Compound  Symmetry  Case  Method  Remark  Result
free-standing (100) slab of monoclinic (P21/c) ZrO2 with 6 cation layers  -  added O coverage of 2 per 28 Å² on each face, bound as peroxide  HSE06 on r2SCAN+rVV10 geometries  this method missed its lab check; the k-mesh can miss a band edge  ionization energy from the bulk VBM averaged over both surfaces 10.00 eV
WHF4⁺ formation from gas-phase WH2F4 (e⁻ + WH2F4 → WHF4⁺ + H + 2e⁻)  -  -  r2SCAN-D4//ωB97X-D3(BJ)  not checked against measurements  reaction threshold energy from thermochemistry at 0 K 10.93 eV
monoclinic HfO2  -  Al on the Hf site (AlHf), charge state -1  r²SCAN  such values missed their lab check, which had only other elements; the frozen core may make Hf's shifts 10 to 20% too large  initial-state Hf 4f BE shift vs. pristine bulk (one atom, 3.1 Å from defect center) -0.29 eV; initial-state Hf 4f BE shift vs. pristine bulk (one atom, 3.3 Å from defect center) -0.21 eV; initial-state Hf 4f ΔBE referenced to the defect-free host (1 atom, distance to defect center 3.4 Å, algebraic minimum over 2 nonequivalent sites at that distance) -0.25 eV; initial-state ΔE_B(Hf 4f) w.r.t. perfect crystal (one atom at r = 3.4 Å from defect center, higher-valued of 2 site types at this r) -0.18 eV; initial-state Hf 4f BE shift vs. pristine bulk (one atom, 3.5 Å from defect center) -0.39 eV; initial-state Hf 4f BE shift vs. pristine bulk (one atom, 3.6 Å from defect center) -0.33 eV
GaN:B (4.17 cat%), layered hexagonal structure with the layers fixed flat  -  on a wurtzite-phase (0001) template at -3% epitaxial strain, single quasirandom Ga46B2N48 supercell  GGA-PBEsol  not checked against measurements  energy relative to the wurtzite film 610.2 meV per formula unit
4H-SiC(0001) surface with one OH group bonded to each topmost Si  -  reaction O-H* + RuO4 → O-RuO3(OH)*, lateral cell area: 0.98 nm²  r2SCAN+rVV10  not checked against measurements; on the hexagonally stacked one of this polytype's two terraces; the path was followed in a higher electronic state  reaction energy with the products still adsorbed, referenced to the separated reactants 0.75 eV
InP:Se (F-43m, N_Se = 6.1×10²⁰ cm⁻³, 3.12% of P sites)  -  periodically repeated neutral impurity, at the pure host's r2SCAN+rVV10 lattice constants, SOC not included  TASK on r2SCAN geometries  not checked against measurements; the sampled k-points may miss some valleys  E_F − E_C (undoped host with the same number of electrons in jellium) 0.738 eV
F-capped α-cristobalite SiO2 (101) facet (4.9 F per nm² before adsorption) loaded with 4.9 adsorbed HF per nm²  -  lateral cell area of 1.63 nm²  r2SCAN+rVV10  a rebuilt layer, which a real surface needn't reach  mean Bader charge before the modification, lifted surface O bonded to 1 H of the added atoms -1.68 e; average Bader atomic charge after the modification, for lifted surface O bonded to 1 of the added H -1.46 e; O–Si bond length before modification, averaged over the intact back bonds of raised surface O bonded to 1 added H 1.610 Å; final mean length of the O–Si back bonds that survive modification, for surface O lifted and bonded to 1 added H 1.626 Å
Si(111), with one H on each top Si atom  -  etch step I2(g) → I (on its neighbour I) + I (on the site's own Ge), with the surface's Ge-I parted, which frees I2 (the first reaction of I2 near the Ge-Si back bond of (*Si)GeI3), 1.15 nm² cell  transition-state theory on HSE06-D3(BJ)//r2SCAN+rVV10  r2SCAN+rVV10 missed its lab check on barriers; another bond may react more easily  log10 of the rate per empty site in s⁻¹ for gas-phase reactant at 1 Torr crossing the barrier at 250 °C -2.3; log10 of the rate per empty site in s⁻¹ for gas-phase reactant at 1 Torr crossing the barrier at 600 °C -0.4; log10 of the unimolecular rate constant in s⁻¹ at 25 °C, adsorbed state to transition state -7.0; log10 of the unimolecular rate constant in s⁻¹ at 250 °C, adsorbed state to transition state 1.4; log10 of the unimolecular rate constant in s⁻¹ at 600 °C, adsorbed state to transition state 5.9
RuAl  Pm-3m  Au on Ru's site  optB86b-vdW on r2SCAN geometries  not checked against measurements  solution energy of Au relative to bulk Au and bulk Ru -0.22 eV
interstitial H in amorphous In-Ga-Zn oxide (In:Ga:Zn = 3:1:1)  -  charge -1, with H bonded to In at 1.74 Å, In at 2.14 Å, and 2.62 Å from the nearest O  r²SCAN  a learned potential made the glass; this method's wavenumbers just missed their lab check  largest harmonic wavenumber of the hydrogen vibrations 1718 1/cm; q_Bader(H) -0.39 e
an isolated pair of neutral Ni and Te atoms  -  lowest electronic state found, the interaction energy over the bare nuclei's repulsion  scalar-relativistic r2SCAN  not checked against measurements  interatomic screening function at 0.7 Å separation 0.0224; interatomic screening function at 0.8 Å separation 0.0157; interatomic screening function at 0.9 Å separation 0.0110; interatomic screening function at 1 Å separation 0.00746; interatomic screening function at 1.1 Å separation 0.00504; interatomic screening function at 1.2 Å separation 0.00343
non-crystalline Al2O3 with 7.2 surface OH groups per square nanometer  -  reaction GeCl4 → GeCl3* + Cl*, lateral cell area: 1.11 nm²  optB88-vdW//r2SCAN+rVV10  not checked against measurements; a product has no bond to the surface, and might desorb; one patch of a glass that a learned potential made; the slab has a lower form  reaction energy with the products still adsorbed, referenced to the separated reactants -1.09 eV
amorphous InGaZnO4 of low density (4.75 g/cm³)  -  Ga atom (bonded to 4 O at 1.83 to 1.86 Å) (the lower in coupling of 2 such), defect-free, quenched sample 8  r²SCAN  such values missed their lab check; a learned potential made the glass  ⁷¹Ga quadrupolar coupling constant C_Q -16.8 MHz; EFG asymmetry parameter η 0.38
fluorinated anatase TiO2(101) with an F coverage of 10.3 nm⁻²  -  top Ti atom (originally bonded to 4 O and 2 F) carrying 2 hfac (the surface has 2 F fewer), lateral cell area of 1.16 nm²  r2SCAN+rVV10  a state may be metastable; crowded by its periodic images  atoms-in-molecules (AIM) Bader charge of Ti 2.31 e; total Bader charge of the ligands -1.22 e; displacement of the Ti atom away from the surface 1.95 Å; shortest bond length between the Ti atom and the surface 1.73 Å; residual coordination number of the Ti atom to the surface 2
titanium on the Co sublattice at the Σ11 (113)[1-10] symmetric tilt grain boundary in fluorite CoSi2  -  2.13 solutes per nm² of boundary  r2SCAN + Landauer transport  this method missed its lab check on pure metals' clean boundaries; the solute changed the boundary's structure; may not be converged  change in specific resistance relative to the clean grain boundary 0.24 fΩ m²; RA 2.23 fΩ m²; electron reflection coefficient R (mean) 64.1 %; G/A (Landauer) 0.2878 ×10¹⁵ S/m²
amorphous In-Ga-Zn oxide (In:Ga:Zn = 4:2:3)  -  O atom (neighbours In at 2.08 Å (which has 4 O), In at 2.09 Å (5 O), In at 2.21 Å (6 O); 2.28 Å from the defect) at an O vacancy (charge +2; the missing O was bonded to 4 In; nearest metals In at 2.3 Å, In at 2.3 Å, In at 2.6 Å, In at 2.6 Å and In at 3.3 Å)  r²SCAN  not checked against measurements; a learned potential made the glass; without the cell's charged background, about 0.2 eV higher per unit of positive charge; with the core hole its sign may differ  initial-state ΔBE(O 1s) vs. the O mean in the defect-free film 0.37 eV; O 1s binding energy shift in the initial-state approximation, relative to the same atom without the defect 0.54 eV
gaseous c-C4F7  -  name: heptafluorocyclobutyl radical  ωB97M-V//ωB97X-D3(BJ)  -  C 2p AO contribution to the excess-electron MO (optimized anion) 63 %; F 2p AO contribution to the excess-electron MO (optimized anion) 29 %; excess-electron orbital weight outside the occupied free-atom shells (relaxed anion) 6 %; r_rms of the extra electron's orbital in the relaxed anion 1.6 Å
reaction Al(iPr-amd)Cl2* → Al(iPr-amd)Cl* + Cl* on Al-terminated θ-CuAl2(001)  -  iPr-amd: N,N'-diisopropylacetamidinate  harmonic transition-state theory on r2SCAN+rVV10//rev-vdW-DF2  the same calculation in rev-vdW-DF2 missed its lab check on barriers  log10 k_fwd (s⁻¹) at 200 °C 9.2; log10 k_fwd (s⁻¹) at 300 °C 9.9; log10 k_fwd (s⁻¹) at 400 °C 10.4; common logarithm of the rate constant of the back reaction in s⁻¹ per site, at 300 °C and unit coverages 10.0; log10 of the reaction probability per gas-surface collision at 300 °C -0.1
gaseous TiCp(NH2)3  -  name: triamido(cyclopentadienyl)titanium  binary-encounter-Bethe (BEB) theory on Hartree-Fock orbitals with an ωB97M-V threshold  not checked against measurements; Hartree-Fock's electronic state may differ from DFT's  Maxwellian EII rate coefficient at kT_e = 2 eV 8.1e-16 m³/s; Maxwellian EII rate coefficient at kT_e = 3 eV 5.5e-15 m³/s; Maxwellian EII rate coefficient at kT_e = 5 eV 3.2e-14 m³/s; Maxwellian EII rate coefficient at kT_e = 10 eV 1.6e-13 m³/s
zinc-blende SiGe  -  germanium–silicon divacancy (VGe–VSi), an ordered alloy, charge +1, spin 1/2, about Cs symmetry, nucleus: Si with 4 Ge at 2.40 to 2.41 Å, 3.92 Å from the atom with the most spin  PBEsol on HSE06 geometries  the isotropic part lacks core polarization  Si-29 contact hyperfine constant -20.2 MHz; anisotropic ²⁹Si hyperfine constant b (A∥ = a + 2b) -3.74 MHz
a-InGaZnO (In:Ga:Zn = 2:1:1)  -  O atom (bonded to 2 In and 1 Ga; 2.72 Å from the defect) at an O vacancy holding one H (charge -1; as H on metal; the missing O was bonded to 2 Ga and 1 Zn; nearest metals Ga at 1.7 Å, Ga at 1.9 Å, Zn at 2.4 Å, Ga at 2.6 Å and Ga at 3.7 Å)  LAK on r2SCAN geometries  such values missed their lab check; a learned potential made the glass; the structure isn't a minimum in HSE06; metals trap two of the electrons, and in HSE06 such forms are almost never as stable as charge +1  C_Q(¹⁷O) 4.64 MHz
gaseous La(SiH3)3  -  name: tris(silyl)lanthanum  PBE0-D3(BJ)//ωB97X-D3(BJ)  not checked against measurements  vertical IE 7.87 eV; IE_ad (rearranged cation structure) 5.70 eV; vertical electron affinity 1.48 eV; electron affinity (adiabatic) 1.68 eV; VDE (anion) 1.73 eV
wurtzite ZnO with Li on 16.7% of the cation sites and In on 16.7% of the cation sites  -  stress-free, one quasi-random Zn32Li8In8O48 cell  r2SCAN+rVV10  -  mean Zn charge state from Bader partitioning, positive for electron loss 1.28 e; mean Li charge state from Bader partitioning, positive for electron loss 0.89 e; mean In charge state from Bader partitioning, positive for electron loss 1.84 e; mean O charge state from Bader partitioning, positive for electron loss -1.31 e
a free-standing (111) film of 5 cation layers cut from polar orthorhombic (Pca21) Hf0.5Zr0.5O2  -  polar axis c, Hf and Zr in alternate planes, 1×2 cell, with 1 × (OH⁻ added on the positive face and H⁺ added on the negative face) per 91 Å² cell  r2SCAN+rVV10  not checked against measurements; sensitive to the arrangement of H  electron potential energy in vacuum outside the positive polar surface minus that outside the negative one -0.71 eV; IE shift vs. bare film (from bulk E_v, avg. of both faces) -0.33 eV
interstitial H at the coincidence interface of RuAl(110) with Ti(0001)  -  one solute atom per 1.26 nm², matched at 10:18 surface cells, rotated by 5.3°, Ti strained by -2.2% and -4.2%  r²SCAN  this method missed its lab check; an idealized interface, with no sites tried inside the Ti; the conductor would break within itself first  Rice-Wang change in work of separation per solute atom, solute on the Ti fracture surface (negative if embrittling) -0.71 eV; change in work of separation per unit area (solute on the Ti fracture surface) -0.09 J/m²
gas-phase reaction IrH(PF3)4 → Ir(PF3)4 + H  -  -  PBE0-D3(BJ)  -  length of the Ir-H bond to the dissociating ligand before dissociation 1.625 Å; total Wiberg-Mayer bond order to the leaving ligand 0.52; relaxed bond force constant k_relaxed for the bond that dissociates 266 N/m; Bader charge of the leaving ligand in the reactant -0.13 e; D_e to unrelaxed fragments 364 kJ mol⁻¹
ilmenite-type KNbO3  -  stress-free  LDA  not checked against measurements; the ilmenite-type cell's phonons weren't tested  energy above the perovskite phase 269.9 meV per formula unit
clean (111) facet of Pt  -  HfCl4 adsorbed on a full inhibitor layer of butanethiol (bound by BuSH → C4H9S* + ½ H2; 5.4 per nm²), less one molecule per cell,, 1.67 nm² slab cell, gas phase at 10 Pa  transition-state theory on r2SCAN+rVV10  not checked against measurements; with estimated vibrations  log10(equilibrium coverage) of the molecularly adsorbed species at 250 °C, as a fraction of sites and with reactions neglected -9.1
CuAu-I GaAlAs2  -  interstitial Au atom (Au_i), ordered phase of the alloy  r2SCAN with HSE06 band edges  a lower state may be missing  ZPL (h⁺ capture at q = -1) 1.11 eV; Franck–Condon shift for hole capture at charge -1 0.33 eV; luminescence band width at 300 K for capture of a hole by the defect with charge -1 0.32 eV
SiI2OCH3 adsorbed on Si-terminated ZrSi2(021) (axes c < a < b)  -  -  rev-vdW-DF2  -  Bader charge on the adsorbate (net) -0.47 e; work function shift on adsorption at 1 adsorbate per 0.92 nm² -0.46 eV; highest unscaled harmonic adsorbate frequency ω_max 3027 1/cm
gaseous MnCl3  -  name: manganese trichloride  binary-encounter-Bethe (BEB) theory on Hartree-Fock orbitals with an ωB97M-V threshold  not checked against measurements; its ionization threshold is unsure; Hartree-Fock's electronic state may differ from DFT's  Maxwellian EII rate coefficient at kT_e = 2 eV 1.4e-16 m³/s; Maxwellian EII rate coefficient at kT_e = 3 eV 1.6e-15 m³/s; Maxwellian EII rate coefficient at kT_e = 5 eV 1.3e-14 m³/s; Maxwellian EII rate coefficient at kT_e = 10 eV 7.5e-14 m³/s
gas-phase reaction MoO2(acac)2 + NH3 → MoO2(NH2)(acac) + Hacac  -  acac: acetylacetonato  transition-state theory on r2SCAN-D4//ωB97M-V  not checked against measurements; the saddle lies below the separated products; the barrier from the reactants' complex may be much higher  lg(k′/s⁻¹) at 200 °C and 100 Pa coreactant partial pressure, pseudo-first-order -0.9; lg(k′/s⁻¹) at 300 °C and 100 Pa coreactant partial pressure, pseudo-first-order -0.4; lg(k′/s⁻¹) at 400 °C and 100 Pa coreactant partial pressure, pseudo-first-order 0.0